DFT results

diamond(111) surface with a full monolayer of H, one per top C atom, etch step (*C)3CH + HF(g) → (*C)3CF + H2(g) (HF replacing H), 0.88 nm² cell by r²SCAN+rVV10 => C-F distance at the transition state (a bond that the reaction forms) 2.74 Å, H-H distance at the transition state (a bond that the reaction forms) 0.83 Å, F-H distance at the transition state (a bond that the reaction breaks) 1.42 Å, C-H distance at the transition state (a bond that the reaction breaks) 2.56 Å, lower bound on the transition state's imaginary frequency 569 cm-1